Calculated properties

## In<sub>2</sub>SbP [P-4m2, tetragonal]
DFT-r2SCAN results
formation enthalpy: -0.26 eV/atom

## Y<sub>3</sub>ZrO [Pm-3m, cubic]
DFT-r2SCAN results
elastic shear modulus: 40 GPa
E-modulus: 102 GPa

## Ag2CdSnSe3S [Cm]
r2SCAN+rVV10 results
elastic shear modulus: 12 GPa
E-modulus: 33 GPa

## CrTe<sub>5</sub> [P2/m, monoclinic], orbitals: Cr Te
r2SCAN+rVV10 results
Cr s-orbital weight at E<sub>F</sub> in the free-standing layer: 0.00 %
proportion of chromium d states in the Fermi-level density of states of the isolated monolayer: 10 %
Te s-orbital weight at E<sub>F</sub> in the free-standing layer: 6 %
monolayer Te(p) PDOS fraction at E<sub>F</sub>: 82 %